Calculated properties

DFT-PBEsol predicts that a chromium-for-manganese substitution in MnSb (P6₃/mmc, no. 194) (sublattice concentration 1/16) has a density of electronic states g(E) within roughly 0.4 eV on either side of the Fermi level of 0.801 states/eV per atom, a spin polarization P close to the Fermi level of -27.95 %, a total spin moment per cell of 45.11 μB and a maximum local spin moment of 2.904 μB.
DFT-PBEsol gives Al4BSb3As2 (Cm) (remark: doubtful) a conduction-band effective mass of 0.23 m_0.
Experiment gives ZrTiO4 (Pbcn) a formation enthalpy of -2024.1 kJ/mol (298 K). DFT-PBEsol gives ordered Zr₀.₅Ti₀.₅O₂ (C2/m, no. 12) a formation energy from the elements of -3.30 eV/atom.
Measurements on undoped KCl (rock-salt, Fm-3m) find a band gap of 8.5 eV (approximate). HSE06@PBE predicts that Cs substituting for K in rock-salt KCl (Fm-3m) (1 in 16) has a calculated maximum gap around the Fermi energy of 6.406 eV and a calculated energy of the lowest unoccupied state relative to the highest occupied state of 6.406 eV.